r2SCAN+D3(BJ) run on GaTe in Cm finished: highest zone-centre vibration of the computed cell = 293.5 cm⁻¹
r2SCAN+D3(BJ) run on Ge2STeSe2 in Cm finished: highest zone-centre vibration of the computed cell = 395.5 cm⁻¹, energy of mixing from Ge2SSe3 and Ge2STe3 in the Cm structure = 8.548 meV/atom
MACE-MPA-0 (machine-learned potential) run on Pt3Se4S4 in R3 finished: highest zone-centre vibration of the computed cell = 306.5 cm⁻¹
MACE-MPA-0 (machine-learned potential) run on VCuPd2 in F222 finished: highest zone-centre vibration of the computed cell = 214.0 cm⁻¹
SevenNet-l3i5 (machine-learned potential) run on Ti4ZnCoN2 in Amm2 finished: highest zone-centre vibration of the computed cell = 565.4 cm⁻¹
r²SCAN run on Ca2PdO4 in Cmmm finished: highest zone-centre vibration of the computed cell = 534.1 cm⁻¹
GGA-PBEsol run on ScRhZn2Cd2 in Imm2 finished: highest zone-centre vibration of the computed cell = 316.0 cm⁻¹
r²SCAN run on Cs2RbNbSe3Te in Cm finished: highest zone-centre vibration of the computed cell = 317.9 cm⁻¹, energy of mixing from Rb3NbSe3Te and Cs3NbSe3Te in the R3m structure = 1.155 meV/atom
PET-OMat-S (machine-learned potential) run on HfIn3 in Fmmm finished: highest zone-centre vibration of the computed cell = 155.8 cm⁻¹
GGA-PBEsol run on SrPdAs in Cmcm finished: highest zone-centre vibration of the computed cell = 230.3 cm⁻¹
HSE run on BeCd3Te4 in P-43m finished: highest zone-centre vibration of the computed cell = 394.9 cm⁻¹
GGA-PBEsol run on Y4Te3Se2S2 in C2 finished: highest zone-centre vibration of the computed cell = 264.3 cm⁻¹